hexagonal BiVC$_{2}$ in P6$_{3}$mc, +2.4% equibiaxial strain in (0001); LDA; volume 17 Å³ per atom